First-principles data

crystal & space group & case & functional & remark & electron affinity (semilocal DFT) [eV] & depth of the valence band maximum below the vacuum level in semilocal DFT [eV] \\
\hline
(001)-oriented orthorhombic Cs2BeI4 surface & Pnma & - & r2SCAN+rVV10 & - & 1.08 & 5.66 \\
(001)-oriented orthorhombic K7AsS2 surface & Imma & - & r2SCAN+rVV10 & about 0.8 eV less on a face of like energy; the crystal distorts in a learned potential & 1.94 & 2.56 \\
(0001)-oriented rhombohedral RbNa2LiSc4O8 surface & R-3m & - & r2SCAN meta-GGA & - & -3.01 & 1.03 \\
Li2HgCl4 & Cmmm & (010) surface & r2SCAN+rVV10 & about 0.6 eV less on a face of like energy & 4.20 & 6.98 \\
(0001)-oriented trigonal tungsten sulfoselenide surface & P-3m1 & - & r2SCAN+rVV10 & about 0.7 eV less on a face of like energy & 4.42 & 5.40 \\
(010)-oriented orthorhombic lithium nickel phosphate surface & Cmcm & - & r2SCAN+U+rVV10 & - & 4.22 & 8.06 \\
(001)-oriented triclinic Cd10P2O4S9F4 surface & P1 & - & r2SCAN+rVV10 & - & 5.08 & 6.72 \\
AsSe2 & C2 & (001) surface & r2SCAN+rVV10 & - & 4.15 & 5.02 \\